Simulation summary

At the r²SCAN+rVV10 level, the MgSe(100) [Fm-3m]/TaON(111) [P2_1/c] interface shows a work of separation of 0.825 J/m², a shortest distance across of 2.00 Å and an interface dipole of -0.405 eV.
At the r²SCAN+rVV10 level, the InSe(0001) [R3m]/CaAl4O7(100) [C2/c] interface shows a work of separation of 0.309 J/m², a shortest distance across of 2.93 Å and an interface dipole of 0.0930 eV.
According to r²SCAN+rVV10, P42/ncm AuBr(001) on Pm-3m BaSnO3(100) has a work of separation of 0.399 J/m², a shortest distance across of 2.79 Å and an interface dipole of 1.24 eV.
At the r²SCAN+rVV10 level, the Au(100) [Fm-3m]/MgAg(100) [Pm-3m] interface shows a work of separation of 2.59 J/m², a shortest distance across of 2.61 Å and a contact potential of 1.70 eV.
At the r²SCAN+rVV10 level, orthorhombic perovskite-structured CaSnO3(001) with a Tl(0001) overlayer (remark: this method failed a lab check: a work of adhesion's change between two substrates) shows a work of separation of 0.800 J/m², a work of adhesion (at most twice the metal's surface energy) of 0.797 J/m² and a contact angle of 45.6 degrees.
At the r²SCAN+rVV10 level, the Nb(100) [Im-3m]/YbHg(100) [Pm-3m] interface shows a work of separation of 2.63 J/m², a shortest distance across of 2.78 Å and a contact potential of -0.388 eV.
At the r²SCAN+rVV10 level, the ZnSe(110) [F-43m]/BiOCl(001) [P4/nmm] interface, lattice match 2 shows a work of separation of 0.253 J/m², a shortest distance across of 2.85 Å and an interface dipole of 0.343 eV.
According to r²SCAN+rVV10, the Sr2Nb2O7(010) [Cmc2_1]/TiCoSb(110) [F-43m] interface has a work of separation of 1.20 J/m², a shortest distance across of 1.93 Å and an interface dipole of -0.665 eV.
According to r²SCAN+rVV10, P6/mmm YB2(10-10) on R-3m RbTbSe2(10-14) (remark: this method failed a lab check: work of separation) has a work of separation of 1.36 J/m².
According to r²SCAN+rVV10, P63mc MgTe(11-20) on I-42d CuInSe2(101) has a work of separation of 0.500 J/m², a shortest distance across of 2.55 Å and an interface dipole of -0.105 eV.
According to r²SCAN+rVV10, the ZrO2(111) [Fm-3m]/SrZn2P2(0001) [P-3m1] interface has a work of separation of 0.468 J/m², a shortest distance across of 2.13 Å and an interface dipole of -0.709 eV.
According to r²SCAN+rVV10, the TaNi2(001) [I4/mmm]/AgGaS2(110) [I-42d] interface (remark: this method failed a lab check: work of separation) has a work of separation of 2.63 J/m².